DFT results

| formula | system | method | remark | peak cross-section of the O K-edge absorption (1st of 4 peaks) [Mb] | peak cross-section of the O K-edge absorption (2nd of 4 peaks) [Mb] | peak cross-section of the O K-edge absorption (3rd of 4 peaks) [Mb] | peak cross-section of the O K-edge absorption (4th of 4 peaks) [Mb] |
|---|---|---|---|---|---|---|---|
| amorphous InGaZnO4 | O atom (neighbours Ga at 1.85 Å (which has 4 O), Ga at 1.86 Å (4 O), Zn at 2.00 Å (4 O); 2.83 Å from the defect) at an O vacancy (charge +2; the missing O was bonded to 1 In and 2 Ga; nearest metals In at 2.1 Å, Ga at 2.6 Å, Ga at 2.7 Å, Ga at 2.8 Å and Zn at 3.0 Å), 1 eV smearing, energy calibration from the experimental ZnO peak position | r2SCAN with half a core hole | not checked against measurements; a learned potential made the glass; includes a lasting rearrangement of the glass | 1.24 | 1.27 | 0.73 | 0.48 |